formula; space group; system; experiment; functional; remark; surface formation energy [J/m2]
tantalum carbide; F-43m; (1 1 0) facet, 11.9-Å-thick slab; TaC (phase not stated): mean surface energy = 1.29 J/m² (1373 K); DFT (PBEsol); -; 2.46
MgIn2Sb; Cm; (0 1 0) facet, 6.2-Å-thick slab; -; PBE+D3(BJ); doubtful: it includes the strain energy of another functional's geometry; 0.64